Calculated properties

r²SCAN run on Mg₂IrSn₂ (I4₁/amd, no. 141) finished: atomic volume = 20.9 A^3/atom
r²SCAN run on LuB12 (Fm-3m) finished: ΔHf = -0.26 eV per atom
r²SCAN run on Sc₂NS (P6₃/mmc, no. 194) finished: ΔHf = -2.12 eV per atom
DD-r²SCANH with spin-orbit coupling run on Cs₂HgF₄ (I4/mmm, no. 139) finished: lowest direct band-to-band transition energy minus band gap in DD-r2SCANH = 1.51 eV
a learned potential, on a structure that the potential relaxed and DFT didn't run on Mg₃Ir₂H₅ (Cm, no. 8) finished: volume after relaxation with a machine-learning interatomic potential instead of DFT = 9.80 A^3/atom, E_f (MLIP energy and geometry, not DFT-relaxed) = -0.378 eV per atom, machine-learned force field energy above the hull of competing phases (MLFF-optimised geometry, not optimised by DFT) = -12 meV/atom
r²SCAN run on RuOsSi₂ (P2₁, no. 4) finished: calculated density = 10.90 g/cm^3, signed distance to the hull of all other phases (positive above) = -7 meV/atom, E_coh = 6.46 eV per atom
r²SCAN+rVV10 run on NaSb₇Te₂ (R3̄m, no. 166) finished: calculated density = 6.28 g/cm^3, signed distance to the hull of all other phases (positive above) = 88 meV/atom, E_coh = 2.70 eV per atom, DOS at EF = 0.17 per eV per atom
r²SCAN run on La(CN₂)Cl (P2₁/m, no. 11) finished: ΔHf = -1.47 eV per atom
r²SCAN run on CaPrCo2O6 (R32) finished: calculated density = 6.14 g/cm^3, signed distance to the hull of all other phases (positive above) = 41 meV/atom, DOS at EF = 0.42 per eV per atom
r²SCAN run on orthorhombic BaF₂ (Pnma, no. 62) finished: magnetic moment per atom = 0.00 Bohr magnetons per atom
DD-r²SCANH with spin-orbit coupling run on NaIrCdH₆ (F4̄3m, no. 216) finished: lowest direct band-to-band transition energy minus band gap in DD-r2SCANH = 0.31 eV
PBEsol run on LiPt₂Zn (Fm3̄m, no. 225) finished: calculated density = 14.61 g/cm^3, DOS at EF = 0.28 per eV per atom
isotropic Eliashberg theory in PBEsol run on ThPt₂Be₂ (I4/mmm, no. 139) finished: isotropic Eliashberg Tc = 0.4 K
HSE06 run on Bi₂ZnTiO₆ (I4mm, no. 107) finished: calculated band gap = 2.72 eV
time-dependent LDA run on LiAlS₂ (R3̄m, no. 166) finished: energy of the dominant peak in the electron energy-loss spectrum from time-dependent DFT = 19.2 eV
r²SCAN run on Rh₂BeSi₂ (P3̄m1, no. 164) finished: atomic volume = 13.1 A^3/atom
r²SCAN run on CaCuH (R3̄m, no. 166) finished: atomic volume = 16.3 A^3/atom
HSE06 run on YBiXe₂F₆ (Fm3̄m, no. 225) finished: calculated band gap = 6.02 eV
Boltzmann equation in PET-MAD, on a structure that the potential relaxed and DFT didn't run on GaSbO₃ (Pnma, no. 62), temperature: 300 finished: mean LTC at room temperature (phonon Boltzmann equation, machine-learned force field) = 3.11 W/m·K, lattice thermal conductivity along the most conductive direction at room temperature from the Boltzmann transport equation with a machine-learned potential = 3.57 W/m·K, smallest principal value of the MLIP-based BTE lattice thermal conductivity tensor at room temperature = 2.67 W/m·K, ratio of largest to smallest principal lattice thermal conductivity at room temperature from the phonon Boltzmann equation with a machine-learnt potential = 1.34, average isotopically pure lattice thermal conductivity at room temperature (BTE, machine-learning potential) = 3.11 W/m·K, average phonon linewidth as a percentage of frequency at room temperature from a BTE calculation with a machine learning potential (MLP) = 4.7 %
r²SCAN+rVV10 run on K₃AuTe₂ (C2/c, no. 15) finished: atomic volume = 37.9 A^3/atom
r²SCAN run on Mg₂Ir₃Si (P6₃/mmc, no. 194) finished: solar absorptance of a flat surface = 38 %, −ε′/ε″ (633 nm) = 0.31, reflectance at 633 nm = 59 %, visible light transmission (VLT) at 10 nm film thickness = 26 %, reflectance difference between polarizations at 633 nm = 17 points, principal plasma energy ratio ħω_p,mid/ħω_p,max = 0.68
r²SCAN run on Al2UO6 (C2/m), temperature: 300 finished: lattice thermal conductivity along the most conductive direction at room temperature (BTE, r2SCAN) = 19.78 W/m·K, lattice contribution to the thermal conductivity along the least conducting axis at room temperature, calculated by solving the BTE with the r²SCAN functional = 9.84 W/m·K, κL,max/κL,min at room temperature (r2SCAN, BTE) = 2.01, average lattice thermal conductivity κL at room temperature without isotope scattering (Boltzmann transport equation, r2SCAN) = 14.71 W/m·K, mean phonon Γ/ω at room temperature (r2SCAN BTE) = 1.5 %, relative coherence contribution to the lattice thermal conductivity at room temperature (BTE, r2SCAN) = 3 %
PBEsol run on CoPdP (P4/nmm, no. 129) finished: electrical resistivity at 300 K = 23.9 μΩ-cm
PBEsol run on HfNb2C3 (P-3m1), wavelength: 633, thickness: 10 finished: smallest principal plasma frequency ħω_p = 5.19 eV, principal plasma energy ratio ħω_p,mid/ħω_p,max = 1, reflectance at 633 nm = 39 %, −ε′/ε″ (633 nm) = 0.00, L* = 64, a* = 6